First-principles data

transition-state theory on ωB97M-V//r2SCAN+rVV10 predicts that the reaction O-H* + Hf(NMe2)4 → O-Hf(NMe2)3* + HNMe2 (Hf(NMe2)4 = tetrakis(dimethylamido)hafnium) at a full inhibitor layer of butylphosphonic acid (bound by BuPO3H2 + OH* → PC4H10O3* + H2O; 0.7 per nm²) on methylated a-SiO2 (SiOCH model) with 2.8 Si-CH3 and 1.4 OH per nm² (1.45 nm² surface unit cell, gas-phase pressure of 10 Pa) (remark: not checked against measurements; from a constrained structure, not a true saddle; one patch of a glass that a learned potential made; the slab may have a lower form; the top may be a constrained point on the way into the layer; with estimated vibrations) has a log10(k/s⁻¹) from the adsorbed state at 250 °C of 4.5.

transition-state theory on ωB97M-V//r2SCAN+rVV10 predicts that the reaction [C4H8O]* + Mo(PhEt)2 → [C4H8O]Mo(PhEt)* + PhEt (Mo(PhEt)2 = bis(ethylbenzene)molybdenum) at a full inhibitor layer of butanal (bound by butanal → C4H8O*; 0.9 per nm²) on amorphous Si3N4 with 4.3 NH2 and 4.3 NH per nm² (1.16 nm² cell, gas at 10 Pa) (remark: not checked against measurements; crowded by its periodic images; from a constrained structure, not a true saddle; its edge-sharing tetrahedra may be unusually reactive; one patch of a glass that a learned potential made; the slab has a lower form; with estimated vibrations) has a log10(k/s⁻¹) from the adsorbed state at 250 °C of -12.2.

transition-state theory on optB88-vdW//r2SCAN+rVV10 gives the reaction Hf(NMe2)4 → Hf(NMe2)3* + NMe2* (Hf(NMe2)4 = tetrakis(dimethylamido)hafnium) at a full inhibitor layer of trimethoxy(phenyl)silane (bound by SiPh(OMe)3 → SiC9H13O3* + ½ H2; 1.3 per nm²) on bare W(110) (1.48 nm² cell, gas at 10 Pa) (remark: not checked against measurements; with estimated vibrations) a log10(k/s⁻¹) from the adsorbed state at 250 °C of -2.4.

transition-state theory on rev-vdW-DF2//r2SCAN+rVV10 predicts that the reaction AlMe2(OiPr) → AlMe(OiPr)* + Me* (AlMe2(OiPr) = isopropoxodimethylaluminium) at a full inhibitor layer of acetylacetone (enol) (bound by Hacac → C5H7O2* + ½ H2; 2.5 per nm²) on pristine Ru(0001) (1.57 nm² surface unit cell, gas-phase pressure of 10 Pa) (remark: not checked against measurements; the inhibitors move aside, over an unknown barrier; with estimated vibrations) has a log10(k/s⁻¹) from the adsorbed state at 250 °C of 2.8.

transition-state theory on rev-vdW-DF2//r2SCAN+rVV10 predicts that the reaction [C6H13S]* + Ru(EtCp)2 → EtCp* + [C6H13S]Ru(EtCp) (Ru(EtCp)2 = bis(ethylcyclopentadienyl)ruthenium) at a full inhibitor layer of hexanethiol (bound by HexSH → C6H13S* + ½ H2; 5.6 per nm²), less one molecule per cell, on bare (100) face of TiN (1.78 nm² surface unit cell, gas-phase pressure of 10 Pa) (remark: not checked against measurements; from a constrained structure, not a true saddle; with estimated vibrations) has a log10(k/s⁻¹) from the adsorbed state at 250 °C of -44.7.

transition-state theory on optB88-vdW//r2SCAN+rVV10 predicts that the reaction O-H* + HfCp2Me2 → O-Hf(C5H5)Me2* + CpH (HfCp2Me2 = bis(cyclopentadienyl)dimethylhafnium) on amorphous WO3 with an OH density of 4.1 nm⁻², as a model of native W oxide (1.46 nm² surface unit cell, gas-phase pressure of 10 Pa) (remark: r2SCAN+rVV10 missed its lab check on sticking probabilities; a higher saddle may lie on the way; an unconfirmed saddle; one patch of a glass that a learned potential made; with estimated vibrations) has a log10(k/s⁻¹) from the adsorbed state at 250 °C of 1.3.

transition-state theory on optB88-vdW//r2SCAN+rVV10 gives the reaction Si-H* + MoO2Cl2 → Si-Cl* + MoHO2Cl on 4H-SiC(0001), with one H on each top Si atom (0.98 nm² cell, gas at 10 Pa) (remark: r2SCAN+rVV10 missed its lab check on sticking probabilities; on the hexagonally stacked one of this polytype's two terraces; with estimated vibrations) a log10(k/s⁻¹) from the adsorbed state at 250 °C of -3.8.

transition-state theory on ωB97M-V//r2SCAN+rVV10 gives the reaction Si(nPr)(OMe)3 → Si(nPr)(OMe)2* + OMe* (Si(nPr)(OMe)3 = trimethoxy(propyl)silane) on amorphous TiO2 with 4.1×10¹⁴ OH/cm² (1.46 nm² surface unit cell, gas-phase pressure of 10 Pa) (remark: r2SCAN+rVV10 missed its lab check on sticking probabilities; one patch of a glass that a learned potential made) a log10(k/s⁻¹) from the adsorbed state at 250 °C of 8.2.

transition-state theory on HSE06-D3(BJ)//r2SCAN+rVV10 gives the reaction [C6H5N]H* + AlMe3 → [C6H5N]AlMe2* + CH4 (AlMe3 = trimethylaluminium) at a full inhibitor layer of aniline (bound by aniline + OH* → C6H6N* + H2O; 4.5 per nm²) on amorphous Al2O3 with 7.2×10¹⁴ OH/cm² (1.11 nm² surface unit cell, gas-phase pressure of 10 Pa) (remark: not checked against measurements; one patch of a glass that a learned potential made; the slab has a lower form; with estimated vibrations) a log10(k/s⁻¹) from the adsorbed state at 250 °C of -7.1.

transition-state theory on ωB97M-V//r2SCAN+rVV10 gives the reaction Si-H* + HfCp(NMe2)3 → Si-NMe2* + HfH(C5H5)(NMe2)2 (HfCp(NMe2)3 = (cyclopentadienyl)tris(dimethylamido)hafnium) on H/Si(100)-(2×1) at one H per dimer atom (1.18 nm² surface unit cell, gas-phase pressure of 10 Pa) (remark: r2SCAN+rVV10 missed its lab check on sticking probabilities; a lower path may exist; with estimated vibrations) a log10(k/s⁻¹) from the adsorbed state at 250 °C of 1.4.

transition-state theory on optB88-vdW//r2SCAN+rVV10 gives the reaction BuPO3H2 → PC4H11O2* + O* (BuPO3H2 = butylphosphonic acid) on pristine Mo(110) (1.12 nm² surface unit cell, gas-phase pressure of 10 Pa) (remark: r2SCAN+rVV10 missed its lab check on sticking probabilities; with estimated vibrations) a log10(k/s⁻¹) from the adsorbed state at 250 °C of 6.2.

transition-state theory on rev-vdW-DF2//r2SCAN+rVV10 gives the reaction RuCpEt(CO)2 → Ru(C5H5)(CO)2* + Et* (RuCpEt(CO)2 = dicarbonyl(cyclopentadienyl)(ethyl)ruthenium) on Cu2O(100) with 5.6 bridging OH/nm² (model of native copper oxide) (1.43 nm² surface unit cell, gas-phase pressure of 10 Pa) (remark: this method missed its lab check on sticking probabilities; the saddle covers only part of the step; with estimated vibrations) a log10(k/s⁻¹) from the adsorbed state at 250 °C of 0.0.

transition-state theory on ωB97M-V//r2SCAN+rVV10 predicts that the reaction [C5H13O2Si]* + Ru(tmm)(CO)3 → [C5H13O2Si]Ru(tmm)(CO)2* + CO (Ru(tmm)(CO)3 = tricarbonyl(trimethylenemethane)ruthenium) at a full inhibitor layer of trimethoxy(propyl)silane (bound by Si(nPr)(OMe)3 + H* → SiC5H13O2* + CH4O; 2.5 per nm²), less one molecule per cell, on amorphous HfO2 with 6.7×10¹⁴ OH/cm² (1.19 nm² surface unit cell, gas-phase pressure of 10 Pa) (remark: not checked against measurements; an unconfirmed saddle; one patch of a glass that a learned potential made; with estimated vibrations) has a log10(k/s⁻¹) from the adsorbed state at 250 °C of -3.4.

transition-state theory on rev-vdW-DF2//r2SCAN+rVV10 gives the reaction O-[C3H9Si]* + Zr(NMe2)4 → O-Zr(NMe2)3* + [C3H9Si]NMe2 (Zr(NMe2)4 = tetrakis(dimethylamido)zirconium) at a full inhibitor layer of (dimethylamino)trimethylsilane (bound by SiMe3(NMe2) + H* → SiC3H9* + C2H7N; 3.0 per nm²) on hydroxylated monoclinic ZrO2(-111), with 4.5 bridging OH per nm² (1.33 nm² cell, gas at 10 Pa) (remark: not checked against measurements; a higher saddle may lie on the way; from a constrained structure, not a true saddle; with estimated vibrations) a log10(k/s⁻¹) from the adsorbed state at 250 °C of -29.1.

transition-state theory on optB88-vdW//r2SCAN+rVV10 predicts that the reaction [C4H4N]* + Hf(NMe2)4 → NMe2* + [C4H4N]Hf(NMe2)3* (Hf(NMe2)4 = tetrakis(dimethylamido)hafnium) at a full inhibitor layer of pyrrole (bound by pyrrole → C4H4N* + ½ H2; 4.0 per nm²), less one molecule per cell, on pristine Cu(111) (1.48 nm² surface unit cell, gas-phase pressure of 10 Pa) (remark: not checked against measurements; with estimated vibrations) has a log10(k/s⁻¹) from the adsorbed state at 250 °C of 9.3.

transition-state theory on ωB97M-V//r2SCAN+rVV10 predicts that the reaction O-H* + PH3 → O-PH2* + H2 on a-Si2N2O surface with 1.7 NH2 nm⁻², 3.4 OH nm⁻² and 3.4 NH nm⁻² (1.18 nm² surface unit cell, gas-phase pressure of 10 Pa) (remark: r2SCAN+rVV10 missed its lab check on sticking probabilities; its edge-sharing tetrahedra may be unusually reactive; one patch of a glass that a learned potential made; the slab has a lower form; with estimated vibrations) has a log10(k/s⁻¹) from the adsorbed state at 250 °C of -16.3.